DFT results

| formula | symmetry | case | method | remark | result |
|---|---|---|---|---|---|
| Si | Fd-3m | interstitial He at the perfect screw dislocation, Burgers vector 1/2⟨110⟩, line along ⟨110⟩, core structure: glide set, reconstructed with a double period, one defect per 15.4 Å of line | r2SCAN | this method missed its lab check; the clean core has a lower form, which was corrected for | binding energy to the dislocation in charge state 0 (positive = attractive) 0.65 eV |
| 4H-SiC | P63mc | O on C's site next to interstitial H, on the quasi-cubic site of C, net spin 0 μB at charge +1 and 1 μB at charge 0, in a metastable form at charge +1 | r2SCAN | this method missed its lab check | donor level (+1/0) above E_v 2.45 eV; donor level (+1/0) below E_c 0.16 eV |
| sinoite (disilicon dinitride oxide) | - | B dopant on a Si site, net spin moment: 1 μB for charge 0, 0 μB for charge -1 | HSE06 | from an extrapolated curve; such barriers missed their lab check, and real ones can be far lower | E_b,p (classical, CC diagram, q = -1 before capture) 0.08 eV |
| gas-phase protolysis Ni(acac)2 + (CH3)3CNH2 → Ni((CH3)3CNH)(acac) + Hacac | - | Hacac: acetylacetone (enol), acac: acetylacetonate | ωB97X-D3(BJ) | - | length of the reacting H–N bond in the second reactant 1.02 Å; Mayer's bond order for the reacting hydrogen-nitrogen bond in the second-listed reactant 0.99 |
| zinc-blende ZnTe | - | Ni dopant on a Zn site, net spin moment: 2 μB for charge 0, 1 μB for charge -1 | DD-r²SCAN | such values missed their lab check | Franck–Condon shift d_FC in charge state 0, from the geometry of charge state -1 0.17 eV; Huang–Rhys factor in charge state 0, starting from the geometry of charge state -1 13; ħΩ (charge 0, 0/-1 configuration coordinate) 12 meV; Franck–Condon shift d_FC in charge state -1, from the geometry of charge state 0 0.16 eV; Huang–Rhys factor in charge state -1, starting from the geometry of charge state 0 12; ħΩ (charge -1, 0/-1 configuration coordinate) 12 meV |
| hydroxylated (0001) slab of hexagonal La2O3 (OH coverage: 10.0 nm⁻²) | - | surface O atom (bonded to H and 2 La, and to Si of the adsorbate; donating an H bond to Cl; 0.3 Å above the adsorbate-free surface's top heavy atom; one of 2 alike) beside reacted SiH2Cl2 (split into SiH2 (on O) and 2 × Cl (on La)), adsorption density 0.83 nm⁻² | r²SCAN+rVV10 | one of several forms of this termination; the surface is metastable, as it has a lower form; other products may be lower | length of the O–H bond 1.02 Å; shortest O–La bond 2.73 Å; distance from O to its farthest bonded La neighbor 2.92 Å; bond length between surface O and adsorbate Si 1.66 Å; H···Cl distance as donor D in D–H···Cl 1.90 Å |
| aqueous complexation reaction [Mn(H2O)6]³⁺ + H3SiO4⁻ = [Mn(H3SiO4)(H2O)5]²⁺ + H2O | - | ligand, in any protonation state: silicate | ωB97M-V/SMD//B3LYP-D4 with 12 explicit outer waters | this method missed its lab check; the method's mean absolute error on like measurements is 2.5 log units | log K for binding at 25 °C 13.0; standard free energy of reaction (ΔG°_r, 25 °C) -74.3 kJ/mol |
| V2N | P-31m | B trapped at a vacancy of N, the lowest of the inequivalent N sites | r²SCAN+rVV10 on rescaled r²SCAN geometries | not checked against measurements; the lowest interstitial has a host atom off its site, which may take a high barrier to reach; in the undisturbed crystal it would dissolve less, bind to vacancies more strongly and perhaps move faster | log₁₀ c_v for 50% B trapping at 100 °C (c_v in vacancies per host atom) -28.7; log₁₀ c_v for 50% B trapping at 400 °C (c_v in vacancies per host atom) -16.0; log₁₀ c_v for 50% B trapping at 800 °C (c_v in vacancies per host atom) -10.2 |
| SiMe3Cl adsorbed on α-cristobalite SiO2(101) with 4.9 Si-H per nm² | - | non-dissociative adsorption, θ = 0.61 nm⁻² | r²SCAN+rVV10 | - | Bader charge on the adsorbate (net, positive for electron loss) 0.01 e; VL shift upon adsorption -0.27 eV |
| reaction HCl* → Cl* + H* on Si-terminated IrSi(011) (axes b < a < c) precovered with 8.9 Cl per nm² | - | lateral cell area: 1.57 nm² | optB88-vdW//rev-vdW-DF2 | not checked against measurements | surface reaction energy ΔE, each adsorbate in its own cell -0.62 eV |
| NiSi | Pnma | Cd on Si's site, rich limits set by the pure elements or spontaneous vacancies, ignoring other compounds | optB86b-vdW on r²SCAN geometries | not checked against measurements | heat of solution of bulk cadmium at the Ni-rich limit 0.47 eV; heat of solution of bulk cadmium at the Si-rich limit 1.45 eV |
| the reactant complex of the gas-phase ligand exchange Rh(EtCp)(chd) + AlH3 → RhH(chd) + AlH2(EtCp) | - | singlet; chd: 1,3-cyclohexadiene | ωB97M-V//ωB97X-D3(BJ) | not checked against measurements | enthalpy at 298 K with respect to the infinitely separated reactants -51.4 kJ/mol |
| monoclinic HfO2 | P21/c | Ba on Hf's site next to a vacancy of O, charge -3, spin 1/2, on the O site with 3 Hf at a mean 2.08 Å, about C1 symmetry, nucleus: Hf with 7 O at 2.05 to 2.24 Å, 3.49 Å from the atom with the most spin | HSE06 | - | net spin within the atom's Voronoi cell 0.006 electrons; d-orbital spin population in the atom's PAW sphere 0.006 electrons |
| wurtzite aluminum nitride | No. 186 | Be–Ga defect pair (Be_Al–Ga_Al), in the q = -1 charge state | r2SCAN | - | net Bader charge of one nitrogen atom located 1.1 Å from the centre of the defect -2.19 e; net Bader charge of one nitrogen atom located 2.1 Å from the centre of the defect -2.21 e; N Bader charge averaged over 2 atoms located 2.4 Å from the center of the defect -2.41 e; Al Bader charge averaged over 2 atoms located 2.6 Å from the center of the defect 2.41 e; Al Bader charge averaged over 2 atoms located 2.7 Å from the center of the defect 2.41 e; N Bader charge averaged over 2 atoms located 3.1 Å from the center of the defect -2.22 e |
| magnesium oxide | No. 225 | Ti–vacancy defect pair (Ti_Mg–V_Mg), charge -2, spin 1, about C2v symmetry, nucleus: Ti with 6 O at 2.09 to 2.21 Å, part of the defect and with the most spin | HSE06 | transition-metal guests' couplings missed their lab check; the orbital term is left out, and may be large | axial component of the ⁴⁷Ti hyperfine tensor, (A∥ − a_iso)/2 -7.58 MHz |
| Be-Hf co-doped h-BN-like GaN (8.33% Be, 8.33% Hf of cation sites), constrained to be planar | - | fully relaxed, single Ga40Be4Hf4N48 SQS | r²SCAN+rVV10 | not checked against measurements | cell parameter a 3.296 Å; c 4.747 Å |
| N_O-H complex near the a-HfO2/a-In3GaZn2O8 interface | - | 2.6 angstroms inside the In3GaZn2O8 (amorphous) from interface 1 | HSE06 | one site in one model; the passivant doesn't stay bonded at the defect; this method missed its lab check | one third of the trace of the 14N hyperfine tensor A, atom with the most spin, charge state +5 41.6 MHz |
| ordered In0.25Al0.75P | No. 215 | Ar at an interstitial site, alloy with ordered site occupancies, growth conditions best suited to forming the defect, μ_Ar − μ_Ar(elemental) = 0 eV | r²SCAN with HSE06 band edges | a lower state may be missing; not checked against measurements | formation energy at the VBM for charge state +2 3.61 eV; formation energy at the VBM for charge state +1 4.60 eV; formation energy at the VBM for charge state 0 5.12 eV; defect formation energy E^f for a mid-gap Fermi level 5.12 eV |
| amorphous In-Ga-Zn oxide (In:Ga:Zn = 2:3:1) | - | O atom (bonded to 3 In and 1 Zn; 3.58 Å from the defect) at an O vacancy holding one H (charge -1; as H on metal; the missing O was bonded to 1 In, 1 Ga and 1 Zn; nearest metals In at 1.8 Å, Zn at 2.1 Å, Ga at 2.3 Å, In at 3.2 Å and In at 3.3 Å) | LAK on r²SCAN geometries | such values missed their lab check; a learned potential made the glass; it may ionize in a larger cell; metals trap two of the electrons, and in HSE06 such forms are almost never as stable as charge +1; includes a lasting rearrangement of the glass | oxygen-17 quadrupolar coupling C_Q -1.94 MHz |
| Ge(110) capped by a monolayer of F, one on each topmost Ge | - | etch step (*Ge)GeF3 + H(g) → *Ge• + GeHF3(g) (H• breaking the last Ge-Ge back bond; once the site has reacted with 2 F2), A = 1.36 nm² per surface cell | transition-state theory on HSE06-D3(BJ)//r²SCAN+rVV10 | this method missed its lab check on barriers; a barrierless path may exist; its electronic state is in doubt; semilocal DFT tends to lower or remove radicals' barriers | common logarithm of the reaction frequency per free site in s⁻¹ at 25 °C, gas supplied at 1 Torr -5.7; common logarithm of the reaction frequency per free site in s⁻¹ at 250 °C, gas supplied at 1 Torr -1.0; common logarithm of the reaction frequency per free site in s⁻¹ at 600 °C, gas supplied at 1 Torr 1.4 |
| titanium monosilicide | No. 62 | Rh hopping between interstitial positions, setting with b shortest and a longest | RPBE on r²SCAN geometries | not checked against measurements | activation energy for migration in the [010] direction 1.38 eV; E_m (3D) 1.50 eV; solution energy at the highest saddle point, relative to bulk Rh 3.81 eV |
| amorphous In-Ga-Zn oxide (In:Ga:Zn = 3:1:1) | - | O atom (neighbours Ga at 1.86 Å (which has 4 O), Ga at 2.09 Å (4 O), In at 2.17 Å (6 O), In at 2.33 Å (6 O); 2.36 Å from the defect) at an O vacancy (charge 0; the missing O was bonded to 1 In and 2 Ga; nearest metals In at 1.5 Å, Ga at 1.6 Å, Ga at 2.4 Å, Zn at 2.7 Å and In at 3.4 Å), 1 eV broadening, energy scale calibrated to ZnO's measured peak | r²SCAN with a full core hole | such values missed their lab check; a learned potential made the glass | rising-edge energy at 0.25 Mb in the O K-edge absorption spectrum 532.44 eV; center of gravity of the O K-edge absorption from 528 to 548 eV 538.17 eV; O K-edge XAS peak position (1st of 2 peaks) 534.4 eV; O K-edge absorption peak energy (2nd of 2 peaks) 538.4 eV |
| amorphous phase of In-Ga-Zn-O with 1:2:1 cation stoichiometry | - | O atom (bonded to 1 Ga and 2 Zn at 1.84 to 1.92 Å), quenched structure 8, no defects | r2SCAN | such values missed their lab check; a learned potential made the glass | oxygen-17 quadrupolar coupling C_Q 4.75 MHz; electric field gradient asymmetry parameter 0.37 |
| the gas-phase protolysis W(NH2)3Cl2 + NH3 → W(NH2)4Cl + HCl | - | - | PBE0-D3(BJ)//ωB97X-D3(BJ) | the same calculation in ωB97M-V missed its lab check on activation energies; the saddle lies below the separated products; strong spin-orbit coupling is left out | ΔH‡ (298 K, doublet path, vs. separated reactants) 16.2 kJ/mol |